First-principles data

According to r²SCAN, trigonal Zr3Nb2TiN6 (P3m1, No. 156) has a mass density of 7.337 g cm⁻³, a mean NN distance of 2.218 angstrom, a lattice parameter along the a axis of 3.073 angstrom, a unit cell dimension c of 16.36 angstrom and an average distance from the Ti site to its 6 nearest neighbors of 2.186 angstrom. At the PET-OMat-S (machine-learned potential) level, orthorhombic HfTaSi (Ima2, No. 46) shows a compression modulus of 170 GPa.